* orthorhombic Pca2₁ HfO2, coherent with the (001) plane of the polar phase at +3% biaxial strain, in its own most stable orientation: DFT (r2SCAN) (remark: not checked against measurements) energy relative to the polar Pca21 film -23.6 meV per formula unit